DFT results

| compound | symmetry | system | theory | remark | result |
|---|---|---|---|---|---|
| Cs3LiTi7O16 | P1 | Ba atom occupying a Cs lattice site (BaCs), 1a (0.69, 0.32, 1.02) | hybrid DFT (HSE06) | further charges may be stable | (+/0) thermodynamic transition level above the valence band edge 3.86 eV; (+/0) thermodynamic transition level below the conduction band edge 0.69 eV |
| Ga2SiSe | I-42d | antisite Se on the Si sublattice (SeSi) | r2SCAN with HSE06 band edges | further charges may be stable | (2+/0) thermodynamic transition level above the valence band edge 1.46 eV; (2+/0) thermodynamic transition level below the conduction band edge 0.30 eV |
| Sr3TeS2 | Immm | Sr-site vacancy (VSr), 4i position, fractional coordinates 0, 0, 0.32 | hybrid DFT (HSE06) | further charges may be stable | (2+/0) thermodynamic transition level above the valence band edge 0.48 eV; (2+/0) thermodynamic transition level below the conduction band edge 2.17 eV; (0/2-) thermodynamic transition level above the valence band edge 0.72 eV; (0/2-) thermodynamic transition level below the conduction band edge 1.93 eV |
| Cu2HgSiTeS3 | Cm | Te-site vacancy (VTe) | r2SCAN with HSE06 band edges | - | (0/-) thermodynamic transition level above the valence band edge 1.07 eV; (0/-) thermodynamic transition level below the conduction band edge 0.14 eV |
| ZB InP | - | As atom occupying an In lattice site (AsIn) | DFT (r2SCAN) | - | (2+/+) thermodynamic transition level above the valence band edge 0.32 eV; (+/0) thermodynamic transition level above the valence band edge 0.64 eV |
| As2SeS2 | P21/c | interstitial H | r2SCAN+rVV10 with HSE06 band edges | - | (+/-) thermodynamic transition level above the valence band edge 1.34 eV; (+/-) thermodynamic transition level below the conduction band edge 0.45 eV |
| wurtzite-stannite Ag2ZnSiS4 | - | P atom occupying a Si lattice site (PSi) | r2SCAN with HSE06 band edges | - | (+/-) thermodynamic transition level above the valence band edge 1.74 eV; (+/-) thermodynamic transition level below the conduction band edge 0.80 eV |
| SrCa5S6 | C2/m | Li atom occupying a Ca lattice site (LiCa), Wyckoff position 4g (0, 0.33, 0) | r2SCAN with HSE06 band edges | - | (0/-) thermodynamic transition level above the valence band edge 0.46 eV; (0/-) thermodynamic transition level below the conduction band edge 2.96 eV |
| LiTa3O8 | C2/c | antisite Ta on the Li sublattice (TaLi) | r2SCAN with HSE06 band edges | further charges may be stable | (4+/3+) thermodynamic transition level above the valence band edge 4.00 eV; (4+/3+) thermodynamic transition level below the conduction band edge 0.94 eV; (3+/2+) thermodynamic transition level above the valence band edge 4.05 eV; (3+/2+) thermodynamic transition level below the conduction band edge 0.89 eV |
| C9H21P | P-1 | N atom occupying a C lattice site (NC), 2i position, fractional coordinates 0.22, 0.33, 0.44 | hybrid DFT (HSE06) | - | (+/0) thermodynamic transition level above the valence band edge 2.47 eV; (+/0) thermodynamic transition level below the conduction band edge 3.14 eV; (0/-) thermodynamic transition level above the valence band edge 3.05 eV; (0/-) thermodynamic transition level below the conduction band edge 2.56 eV |
| Cu4SnP10 | R3m | Si on P's site, site 9b at 0.17 0.83 0.33 | r2SCAN with HSE06 band edges | - | (0/-) thermodynamic transition level above the valence band edge 0.02 eV; (0/-) thermodynamic transition level below the conduction band edge 1.02 eV |
| LiMg4Os2H13 | P6_3/mmc | Li self-interstitial (Li_{i}) | r2SCAN with HSE06 band edges | further charges may be stable | (+/0) thermodynamic transition level above the valence band edge 4.11 eV; (+/0) thermodynamic transition level below the conduction band edge 0.48 eV |